Calculated properties

compound  symmetry  system  functional  remark  result
HfTaN2  P-6  -  DFT (r2SCAN)  -  density of states within about 0.4 eV of the Fermi level 0.333 states/eV per atom
Hf3VN4  Cmmm  C substituting for N (next to 5 Hf and 1 V), 1 in 16  DFT (r2SCAN)  -  density of states within about 0.4 eV of the Fermi level 0.220 states/eV per atom; spin polarisation near the Fermi level -14.74 %; net spin moment of the cell 7.389 μB; largest spin moment on one atom 1.741 μB
AlRu2Ta  P4/mmm  Ge-for-Al substitution (Ge_Al), 25% Ge  DFT (r2SCAN)  doubtful  density of states within about 0.4 eV of the Fermi level 0.401 states/eV per atom
Si8TiWZr2  C222  -  DFT-PBE  -  density of states within about 0.4 eV of the Fermi level 0.309 states/eV per atom
Mo3S6Te2V  Pm  -  r²SCAN+rVV10+SOC  -  density of states within about 0.4 eV of the Fermi level 0.343 states/eV per atom
NbSe4W  P-6m2  neutral W vacancy (V_W), 24-atom cell  rVV10  -  density of states within about 0.4 eV of the Fermi level 0.749 states/eV per atom
C3Si2Ta  P3m1  neutral Si vacancy (V_Si) (site 2 of 4), 48-atom cell  rev-vdW-DF2  -  density of states within about 0.4 eV of the Fermi level 0.228 states/eV per atom
Pt5S5Se3Te2  Cm  -  LAK  -  density of states within about 0.4 eV of the Fermi level 0.174 states/eV per atom